Calculated properties

Task: estimate the DFT-LDA result for GeSi₄C₅ (Imm2) (remark: doubtful).
Answer: conduction-band effective mass 0.30 m_0

Q: What does DFT (PBEsol) give for InSr₂O₃H (I4mm)?
A: The conduction-band effective mass is 0.53 m_0.

Q: What does SCAN+rVV10 give for PbGeO₄ (I4₁md) (remark: doubtful: the gap is so narrow that the bands may be inverted)?
A: The conduction-band effective mass is 0.12 m_0.

Task: estimate the PBEsol+D3(BJ) result for C₅As₄ (R3c) (remark: doubtful).
Answer: conduction-band effective mass 3.11 m_0

Task: estimate the LDA+SOC result for Na₂FrAsS₄ (I-42m).
Answer: conduction-band effective mass 0.87 m_0

Task: estimate the DFT-LDA result for Al₃ScGeO₈ (Cm).
Answer: conduction-band effective mass 0.69 m_0

Task: estimate the r2SCAN meta-GGA result for Ga₂TeS₅ (P1).
Answer: conduction-band effective mass 0.88 m_0

Q: What does DFT (PBEsol) give for Cs₃TeO₄Cl (P-43m)?
A: The conduction-band effective mass is 0.70 m_0.